First-principles data

We ran PET-OMAD-S (machine-learned potential) on tetragonal Ti3Pt2Ga (P4/mmm, #123) (remark: without LO-TO splitting) and found that its top zone-centre optical mode is 278 cm^-1. When tetragonal ordered TiSi0.5Ge0.5O4 (I-4m2, #119) (lattice parameters set to Sn2SiGeO8 values) is calculated with r2SCAN+D3(BJ)-ATM (remark: without LO-TO splitting), the top zone-centre optical mode is 879 cm^-1. We ran r2SCAN on YScGe2O7 (C2) (-2.4% biaxial strain in the (001) plane) (remark: without LO-TO splitting) and found that its top zone-centre optical mode is 942 cm^-1. We ran r2SCAN on wurtzite-derived Mg2SbN3 (Cmc21) (-1.6% uniaxial strain along [001]) (remark: without LO-TO splitting) and found that its top zone-centre optical mode is 752 cm^-1.